Computed values

Formula & Space group & System & Theory & Remark & Result \\
\hline
Bi-doped Si (Fd-3m, 3.12 at.% substitutional Bi, 1.5×10²¹ cm⁻³) & - & periodic array of neutral dopants, at the undoped r2SCAN lattice, no spin-orbit coupling & LAK on r2SCAN geometries & not checked against measurements & penetration of the Fermi level into the conduction band 0.385 eV \\
the gas-phase reaction BH2(NH2) → BH2 + NH2 & - & - & ωB97M-V//PBE0-D3(BJ) & not checked against measurements & bond dissociation enthalpy at 298 K 600.1 kJ/mol; reaction free energy at 298 K and 1 bar 552 kJ/mol; reaction free energy at 500 K and 1 bar 519 kJ/mol; reaction free energy at 700 K and 1 bar 485 kJ/mol \\
amorphous phase of In-Ga-Zn-O with 1:1:2 cation stoichiometry & - & O atom (bonded to 1 In, 1 Ga and 2 Zn; 2.43 Å from the defect) at an O vacancy (charge +2; the missing O was bonded to 2 In and 2 Zn; nearest metals In at 2.0 Å, Zn at 2.4 Å, In at 2.5 Å, Zn at 3.2 Å and Zn at 3.3 Å) & r²SCAN & not checked against measurements; a learned potential made the glass; includes a lasting rearrangement of the glass; without the cell's charged background, about 0.2 eV higher per unit of positive charge; with the core hole its sign may differ & initial-state O 1s binding energy relative to the average for oxygen in the defect-free film 0.36 eV; ΔE$_{B}$(O 1s, initial state) with respect to the same site in the defect-free cell 0.29 eV \\
gas-phase dissociation W(CO)5(NCMe)⁺ → W(CO)4(NCMe) + CO⁺ & - & NCMe: acetonitrile & ωB97M-V//ωB97X-D3(BJ) & not checked against measurements; far from the other functionals & dissociation energy at 0 K 9.01 eV \\
GaN (wurtzite, P6_3mc) & - & (0001) film at 0% biaxial strain, single domain & GGA-PBEsol & not checked against measurements & piezoelectric charge constant d$_{33}$,f of a clamped film, perpendicular to the film plane 1.96 pm/V \\
Co interstitial within a freestanding 2H-MoSe$_{2}$ monolayer & - & - & HSE & a charge is only barely stable & stable charge state at midgap Fermi level 0.00 e; maximum stable defect charge q$_{max}$ 1 e; most negative stable charge state -1 e \\
ZnSe & F-43m & slip by 1/2[1-10] on (111), in the glide set & HSE06 on r2SCAN geometries & not checked against measurements & γ$_{usf}$ with in-plane atomic positions held fixed and relaxation along the plane normal 2488 mJ/m² \\
the aqueous cleavage of the Si-O bond of Si(OH)F2-OSi(OH)3 (a cluster model of SiO2) by acid hydrolysis with H3O⁺ & - & 3 further explicit waters, etchant at 1 mol/L, associative path & ωB97M-V/SMD//B3LYP-D4 & this method missed its lab check; probably too high, as the hydronium must stay beside the bond & Gibbs free energy of association of the separated reactants into the reactant complex at 25 °C 25.5 kJ/mol; first transition-state free energy referenced to the reactants at infinite separation (silicon–oxygen bond formation, 25 °C) 54.5 kJ/mol; ΔG for forming the first intermediate, an adduct, from the separate reactants at 25 °C 47.8 kJ/mol; Gibbs free energy change from the isolated reactants to the second transition state (hydrogen transfer) at 25 °C 74.2 kJ/mol; second-intermediate free energy referenced to the free reactants (adduct, 25 °C) 71.5 kJ/mol; Gibbs free energy of TS3 (H transfer) relative to the separated reactants at 25 °C 74.3 kJ/mol \\
clean, 2×1-reconstructed (001) face of silicon & - & band of the antisymmetric Si-H stretch of SiH3 bonded to Ge (2 modes per cell) at the reacting site after the step SiH4(g) → SiH3* + H* (at neighbouring atoms of two dimers in one row (bare Si and bare Ge)), 2.4 nm² cell & rev-vdW-DF2 & the product may have lower forms & bond length averaged over the stretching bonds 1.495 Å \\
PdAl & P213 & Cl on Al's site & r2SCAN + defect scattering theory & not checked against measurements & specific residual resistivity (dilute limit) 49.1 μΩ cm per at.% \\
baddeleyite (ZrO$_{2}$) & - & carbon at an interstitial site, charge +1, spin 1/2, about C1 symmetry, nucleus: Zr with 7 O at 2.08 to 2.24 Å and 1 C at 2.39 Å, 2.39 Å from the atom with the most spin & HSE & this charge is never the stable one; the isotropic part is numerically unsure by about 3 MHz; the isotropic part lacks core polarization & ⁹¹Zr hyperfine interaction tensor eigenvalue closest to zero 13.7 MHz; zirconium-91 principal hyperfine coupling (intermediate in magnitude) 28.8 MHz; largest-magnitude principal value of the ⁹¹Zr hyperfine tensor 32.5 MHz \\
the reaction SiHOC(CH3)(CHC(CH3)(O))* → SiOC(CH3)(CHC(CH3)(O))* + H* on Rh(211) & - & - & rev-vdW-DF2 & not checked against measurements; a bond is so stretched that an adsorbate may be little more than its pieces & reaction energy relative to isolated adsorbed species, without coadsorbate interactions -1.11 eV \\